Computed values

RPBE run on TbNiRhAs2 (P4/nmm), (112) surface (remark: on (112), C next to Rh, O to Ni and Tb) finished: E_ads(dissociated CO2, adjacent fragments, RPBE) = 0.01 eV
RPBE run on Li2Pd2In (R-3m), (0001) surface (remark: on (0001), C next to Pd, O to In, Li and Pd) finished: E_ads(dissociated CO2, adjacent fragments, RPBE) = -0.21 eV